DFT results

Cl substituting for Al at the Σ3 (111)[1-10] symmetric tilt grain boundary in CsCl-type RuAl, one solute atom per 0.62 nm² by r²SCAN (remark: not checked against measurements) → energy change on moving the solute from a substitutional site in bulk RuAl to the most stable segregation site -1.01 eV